Computed values

compound & space group & theory & 3D percolation barrier for interstitial H migration [eV] \\
\hline
KLiGd2Mo4O16 & C2/c & r2SCAN (on a learned potential's structures, which DFT didn't relax again where its forces were small, with any size correction from that potential's own relaxations) & 0.973 \\